Computed values

| formula | symmetry | case | method | remark | result | measured |
|---|---|---|---|---|---|---|
| CaS₂Y | R3̄m | - | DFT (LDA) | - | electronic density of states near the Fermi level (within about 0.2 eV) 0.321 states/eV per atom; Fermi-surface average of vF 6.894 10⁵ m/s | - |
| rutile ruthenium dioxide | - | applied [100]–[001] shear of +2.25% | hybrid DFT (HSE06) | - | electronic density of states near the Fermi level (within about 0.2 eV) 0.193 states/eV per atom | - |
| CN₂Ta₃ | Cm | - | DFT-PBEsol | - | electronic density of states near the Fermi level (within about 0.2 eV) 0.446 states/eV per atom; orientationally averaged unscreened plasma frequency 3.986 eV; bulk resistivity × MFP, directional mean 13.11 10⁻¹⁶ Ω m² | - |
| In₂LaRh | Cmcm | - | DFT (r2SCAN) | - | electronic density of states near the Fermi level (within about 0.2 eV) 0.401 states/eV per atom | - |
| S₂SeTe₃Zr₃ | R3 | - | rVV10 | - | electronic density of states near the Fermi level (within about 0.2 eV) 0.223 states/eV per atom; shear modulus (VRH average) 19.14 GPa; Hill-averaged Young's modulus 47.83 GPa; stiffness matrix element C11 87.06 GPa; stiffness matrix element C12 20.88 GPa; stiffness matrix element C13 12.56 GPa | - |
| GaNb | Cmcm | - | DFT (r2SCAN) | doubtful: the average over energy may be far from the value at the Fermi level itself, and can even change the other way | electronic density of states near the Fermi level (within about 0.2 eV) 0.247 states/eV per atom | - |
| CaMgYWO6 | Cm | - | TM | - | electronic density of states near the Fermi level (within about 0.2 eV) 0.502 states/eV per atom | - |
| AuBaSn | P6₃/mmc | biaxially strained by +1.5% in the (112̄0) plane | TASK | - | electronic density of states near the Fermi level (within about 0.2 eV) 0.846 states/eV per atom | - |
| NTaTi | P4/nmm | - | DFT-PBEsol | - | electronic density of states near the Fermi level (within about 0.2 eV) 0.471 states/eV per atom; orientationally averaged unscreened plasma frequency 3.859 eV; basal-plane Drude plasma energy ħω_p 4.275 eV; bulk resistivity × MFP, directional mean 14.35 10⁻¹⁶ Ω m²; ρλ figure of merit for basal-plane transport 12.04 10⁻¹⁶ Ω m²; out-of-plane (c-axis) ρλ product 23.28 10⁻¹⁶ Ω m² | - |
| Na₂Rh | Fm3̄m | P = 2 GPa | TASK | doubtful: the run may have ended in a false, metastable or unconverged electronic or spin state | electronic density of states near the Fermi level (within about 0.2 eV) 1.761 states/eV per atom; Fermi-surface average of vF 1.423 10⁵ m/s; highest spin moment of any atom 0.001 μ_B | - |
| B₄HfY | Pmmm | - | WC | - | electronic density of states near the Fermi level (within about 0.2 eV) 0.204 states/eV per atom | - |
| CaIrB | P-6m2 | - | DFT (r2SCAN) | - | electronic density of states near the Fermi level (within about 0.2 eV) 0.326 states/eV per atom; Fermi-surface average of vF 5.812 10⁵ m/s; orientationally averaged unscreened plasma frequency 5.030 eV; basal-plane Drude plasma energy ħω_p 5.859 eV; bulk resistivity × MFP, directional mean 15.65 10⁻¹⁶ Ω m²; ρλ figure of merit for basal-plane transport 12.33 10⁻¹⁶ Ω m² | - |
| CaIrSn | P4/nmm | - | DFT (r2SCAN) | - | electronic density of states near the Fermi level (within about 0.2 eV) 0.460 states/eV per atom | - |
| Fe2Pt3Co | C2/m | - | hybrid DFT (HSE06) | - | electronic density of states near the Fermi level (within about 0.2 eV) 0.261 states/eV per atom; spin polarisation of the electronic states near the Fermi level -32.48 %; highest spin moment of any atom 3.653 μ_B | - |
| PdTiZn₂ | F4̄3m | - | DFT (r2SCAN) | - | electronic density of states near the Fermi level (within about 0.2 eV) 0.472 states/eV per atom; Fermi-surface average of vF 3.344 10⁵ m/s; orientationally averaged unscreened plasma frequency 3.135 eV; bulk resistivity × MFP, directional mean 18.82 10⁻¹⁶ Ω m² | - |
| ReTa₂W₂ | I4mm | - | optB88-vdW | - | electronic density of states near the Fermi level (within about 0.2 eV) 0.340 states/eV per atom | - |
| AsIn₂N | P3m1 | biaxially strained by +3% in the (101̄0) plane | DFT-PBEsol | - | electronic density of states near the Fermi level (within about 0.2 eV) 0.209 states/eV per atom; orientationally averaged unscreened plasma frequency 2.453 eV; bulk resistivity × MFP, directional mean 40.39 10⁻¹⁶ Ω m²; strain energy per atom 14.42 meV atom⁻¹; mean in-plane stress (negative in compression) 3.481 GPa | - |
| NiAuIn | Imma | - | TM | - | electronic density of states near the Fermi level (within about 0.2 eV) 0.483 states/eV per atom | - |
| Sr2CdCu | R3m | - | DFT-PBEsol | - | electronic density of states near the Fermi level (within about 0.2 eV) 0.711 states/eV per atom; Fermi-surface average of vF 4.764 10⁵ m/s; shear modulus (VRH average) 7.63 GPa; Hill-averaged Young's modulus 20.47 GPa; stiffness matrix element C11 42.38 GPa; stiffness matrix element C12 27.24 GPa | - |
| vanadium aluminum carbide | R3m | - | DFT-PBEsol | - | electronic density of states near the Fermi level (within about 0.2 eV) 0.528 states/eV per atom; Fermi-surface average of vF 3.228 10⁵ m/s; shear modulus (VRH average) 138.1 GPa; Hill-averaged Young's modulus 330.3 GPa; orientationally averaged unscreened plasma frequency 4.050 eV; basal-plane Drude plasma energy ħω_p 4.712 eV | V2AlC (211 MAX phase, P63/mmc): Young's modulus 283 GPa; V2AlC (P63/mmc): shear modulus 116 GPa |
| CGe₂Si₂Zr | Imm2 | biaxially strained by +3% in the (100) plane | DFT-PBEsol | - | electronic density of states near the Fermi level (within about 0.2 eV) 0.335 states/eV per atom; mean in-plane stress (negative in compression) 6.668 GPa | - |
| ordered NaGaS₀.₅Se₁.₅ | R3m | - | optB86b-vdW | - | electronic density of states near the Fermi level (within about 0.2 eV) 0.922 states/eV per atom | - |
| Ga₂Pd | Fm3̄m | - | WC | - | electronic density of states near the Fermi level (within about 0.2 eV) 0.381 states/eV per atom; Fermi-surface average of vF 10.70 10⁵ m/s | - |
| NiInCu2 | I-4m2 | on the lattice of NiAgCu2 | WC | - | electronic density of states near the Fermi level (within about 0.2 eV) 0.425 states/eV per atom; Fermi-surface average of vF 7.094 10⁵ m/s; highest spin moment of any atom 0.000 μ_B | - |